Calculated properties

According to PBEsol ΔSCF on r2SCAN+rVV10 geometries, a C atom (bonded to 3 H and C; one of 2 alike) of intact adsorbed acetone on adsorbate-free Si(100) with buckled Si-Si dimers in a p(2×2) arrangement (at a coverage of 0.85/nm²) has an E_B(C 1s) (adsorbate-free surface E_vac = 0, calibrated to one experimental line) of 289.43 eV.

According to r2SCAN ΔSCF on r2SCAN+rVV10 geometries, a C atom (bonded to 3 H and N; one of 2 alike) of intact adsorbed 1,3-dimethylimidazol-2-ylidene on amorphous Al2O3 with 7.2 OH per nm² (coverage 0.90 per nm²) (remark: one small patch, and a learned potential made the glass; the surface is metastable, as it has a lower form) has an E_B(C 1s) (adsorbate-free surface E_vac = 0, calibrated to one experimental line) of 291.74 eV.

At the HSE06 ΔSCF on r2SCAN+rVV10 geometries level, a C atom (in a molecule with no bond to the surface; bonded to 2 H and 2 C; C-C 1.52 Å) of intact adsorbed butanal on amorphous SiO2 with 4.1 OH per nm² (coverage 0.69 per nm²) (remark: its lab check passed, but had no case like this; one small patch, and a learned potential made the glass; the surface is metastable, as it has a lower form; at best metastable, as a reacted form is lower) shows an E_B(C 1s) (adsorbate-free surface E_vac = 0, calibrated to one experimental line) of 290.47 eV.

According to PBEsol ΔSCF on r2SCAN+rVV10 geometries, a C atom (bonded to O and W; one of 5 alike) of intact adsorbed W(CO)6 on clean TiN(100) surface (at a coverage of 0.86/nm²) (remark: its lab check passed, but had no case like this; a charge-transfer final state, so the main line may lie higher) has a C 1s core-level binding energy relative to E_F (calibrated against one experimental peak) of 286.52 eV.

According to r2SCAN ΔSCF on r2SCAN+rVV10 geometries, a C atom (bonded to H and 2 C; one of 5 alike) of intact adsorbed benzaldehyde on Mo(110), with half a layer of O in threefold hollows (2×1) (coverage 0.89 per nm²) (remark: its lab check passed, but had no case like this) has a C 1s core-level binding energy relative to E_F (calibrated against one experimental peak) of 283.90 eV.

According to r2SCAN ΔSCF on r2SCAN+rVV10 geometries, a C atom (bonded to 3 H and C; one of 2 alike) of intact adsorbed acetylacetone (enol) on clean MgO(100) surface (at a coverage of 0.71/nm²) (remark: at best metastable, as a reacted form is lower) has an E_B(C 1s) (adsorbate-free surface E_vac = 0, calibrated to one experimental line) of 290.46 eV.

According to PBEsol ΔSCF on r2SCAN+rVV10 geometries, a C atom (in C14H17Ru; bonded to 3 H and C) of the adsorbed product of the step Ru(EtCp)2 → C14H17Ru* + H* (Ru(EtCp)2 dissociates at a C-H bond of an ethyl's CH3) on p(2×2)-O/Ir(111) (0.25 ML, fcc hollow) (at a coverage of 0.98/nm²) (remark: its lab check passed, but had no case like this; the product may have lower forms) has a C 1s core-level binding energy relative to E_F (calibrated against one experimental peak) of 284.25 eV.

At the RPBE ΔSCF on r2SCAN+rVV10 geometries level, a C atom (bonded to H, 2 C and Ru; one of 5 alike) of intact adsorbed Ru(EtCp)2 on clean Ru(0001) (at a coverage of 0.99/nm²) (remark: its lab check passed, but had no case like this; at best metastable, as a reacted form is lower; the hole is probably overscreened in this small cell; a charge-transfer final state, so the main line may lie higher) shows a C 1s core-level binding energy relative to E_F (calibrated against one experimental peak) of 285.22 eV.